{"formula": "cubic AlCo", "sg": "Pm-3m, no. 221", "case": "constant hydrostatic P = −2 GPa, tension ∥ [111], other σij relaxed, σ and ε referenced to the state under P alone", "xc": "DFT-PBEsol", "remark": "not checked against measurements", "ideal tensile strength σ_ideal at the first Cauchy stress maximum [GPa]": 28.3, "engineering tensile strain at peak stress [%]": 25}
{"formula": "barium-doped Hf0.5Zr0.5O2 in the polar Pca2_1 phase, Ba on 6.25% of cation sites with compensating V_O on 3.12% of O sites", "case": "(111)-oriented film at +2% epitaxial strain, biaxial, one Hf15Zr15Ba2O62 special quasirandom structure, uniform switching through the t-phase", "xc": "r²SCAN+rVV10", "remark": "not checked against measurements; the polar phase is strongly distorted; the tetragonal structure is distorted; the reversed state isn't stable", "barrier toward the tetragonal phase [meV per formula unit]": 21.9}
{"formula": "HfSiO4 (amorphous)", "case": "reaction Si-O + HCl → Si-Cl + H-O of one molecule with one Si-O bond, at one 1.61 Å bond picked for a low transition state, with the attacked Si bonded to 4 O, and the leaving O to 1 Si and 1 Hf at an angle of 109° to the bond, before the molecule comes", "xc": "r²SCAN+rVV10", "remark": "a learned potential made the glass", "partial charge of the attacked silicon from Bader analysis [e]": 3.23, "net Bader charge on the departing O [e]": -1.46}
{"formula": "aqueous reaction TiF3-OSi(OH)3 + F⁻ (Ti–O cleavage, Ti silicate cluster model)", "case": "pathway with the entering group first bound to the metal, at 1 M etchant with 3 more explicit waters", "xc": "PBE0-D3(BJ)/SMD//B3LYP-D4", "remark": "this method missed its lab check; includes the metal's uptake of water; the metal may hold too few waters; forms with a further bridge, which can be much lower, were left out", "relative Gibbs energy of the pre-reactive complex (25 °C, separated reactants as zero) [kJ mol⁻¹]": -48.6, "G(TS1) − ΣG(isolated reactants) at 25 °C (Ti–F bond formation and 2 H transfers) [kJ mol⁻¹]": -10.5, "G_rel of the intermediate after coordination of a new non-water ligand to the metal and before bond cleavage (25 °C, reference: separated reactants) [kJ mol⁻¹]": -46.8, "product-complex free energy at 25 °C, referenced to the free reactants [kJ mol⁻¹]": -51.0}
{"formula": "SiGe cluster model GeH(SiH3)2-H undergoing Ge-H oxidation by aqueous HO2⁻", "case": "concerted oxidation with 3 additional explicit waters, etchant concentration 1 mol L⁻¹", "xc": "PBE0-D3(BJ)/SMD//B3LYP-D4", "remark": "this method missed its lab check; the change with temperature is unreliable; ωB97M-V's barriers for Ge and SiGe are far above those from measured etch rates", "lg(k/s⁻¹) per bond from Eyring theory at 80 °C and c(etchant) = 1 mol/L": -4.5}
{"formula": "SiO2/4H-SiC(1-100) stack", "case": "C atom (bonded to 1 C at 1.51 Å and 3 Si at 1.94 to 1.98 Å; bonded to the added C; 1.1 Å into the 4H-SiC from the interface) at interstitial C (charge +1; spin moment 1 μB; 0.9 Å into the 4H-SiC from the interface) in a stack", "xc": "HSE06 ΔSCF", "remark": "atoms' shifts narrowly missed their lab check; one small model of the interface; the mean of any spin-split line; includes a wider rearrangement of the stack; atoms move off their sites", "ΔEB(C 1s) relative to the same atom in the defect-free system [eV]": 1.60}
{"formula": "HI adsorbed on Ru(0001) precovered with 11.8 F per nm²", "case": "1.02 nm² cell", "xc": "optB88-vdW//rev-vdW-DF2", "remark": "the same calculation in rev-vdW-DF2 missed its lab check on clean surfaces; an adsorbed state may be short-lived", "change in E_ads with respect to the pristine surface (positive = less strongly bound) [eV]": 0.21}
{"formula": "MoC", "sg": "P-6m2", "case": "(0001) surface, WC-type structure, 16.9 Å slab, with a stepped cut in a cell of 5.82 × 5.82 Å at 60°, on one of the slab's two faces, for the C atom 0.02 Å below the outermost atom", "xc": "DFT-r2SCAN", "net Bader charge [e]": -0.68, "closest C–C separation [Å]": 1.367}
{"formula": "tetragonal SrTiO3", "sg": "I4/mcm", "case": "Cd on Ti's site, net spin 1 μB at charge -1 and 0 μB at charge -2", "xc": "HISS", "remark": "one charge is never the lowest (negative U); depends on the cell's size; may include a distortion of the host itself; such values missed their lab check", "effective phonon energy ħΩ in charge state -1, along the -1/-2 configuration coordinate [meV]": 24, "lattice relaxation energy in charge state -2, starting from the relaxed structure of charge state -1 [eV]": 1.74, "Huang–Rhys factor on the q = -2 potential energy surface, starting from the q = -1 structure": 61, "effective phonon energy ħΩ in charge state -2, along the -1/-2 configuration coordinate [meV]": 25, "luminescence band width at 0 K for capture of an electron by the defect with charge -1 [eV]": 0.59}
{"formula": "[TiO(C6H5O)(OH)3]2- (solvent: water)", "case": "distorted square pyramidal, singlet, ligand bound by 1 phenolic O; ligand, in any protonation state: phenolate", "xc": "ωB97M-V/SMD//B3LYP-D4 with no outer waters", "Wiberg index for Ti bonding to the phenolic O of the ligand": 0.47, "Ti–oxo Wiberg bond index": 1.64, "lowest Ti–OH Wiberg bond index": 0.61, "largest Ti–hydroxide Wiberg bond order": 0.62}
{"formula": "gas-phase dissociative electron attachment e⁻ + LaCp2(SiH3) → LaCp(SiH3) + Cp⁻", "xc": "r²SCAN-D4//ωB97X-D3(BJ)", "remark": "not checked against measurements", "thermodynamic threshold energy at 0 K [eV]": 2.48}
{"formula": "anatase TiO2 (I41/amd) with a 6.25% Ce fraction on the Ti sublattice (1.8×10²¹ cm⁻³)", "case": "without spin-orbit coupling, periodic arrangement of neutral dopant atoms, undoped bulk r2SCAN cell dimensions", "xc": "HSE06 on r²SCAN geometries", "remark": "not checked against measurements", "impurity potential seen by electrons 0.12 eV from EC at a crystal momentum transfer of 0.66 Å⁻¹ (rms matrix element × V_cell) [eV Å³]": 62}